First-principles data

Co3FeTiSc (P6_3/mmc) was studied in PBE, where its V/N equals 13.1 Å3/atom.
Within r2SCAN, an atomically thin sheet of germanium selenide (biaxially strained in plane by -1.5%) is found to have a computed band gap Eg of 0.79 eV.